Computed values

When AsSbSeTe2 (C2) is calculated with PBEsol, the mean As-site bond distance (CN = 4) is 2.770 Å.
When C2H9N4O4As (Cc) is calculated with HSE06+D3, the mean As-site bond distance (CN = 4) is 1.646 Å.
We ran HSE06 on tetragonal bismuth arsenate (I4₁/amd, tetragonal) (remark: doubtful: two programs disagree under PBEsol) and found that its mean As-site bond distance (CN = 4) is 1.696 Å.
When monoclinic SrTiAs₂O₈ (C2/c, monoclinic) is calculated with r2SCAN, the mean As-site bond distance (CN = 4) is 1.695 Å.
We ran r²SCAN+rVV10 on Pb3As2O8 (C2/m) and found that its mean As-site bond distance (CN = 4) is 1.703 Å.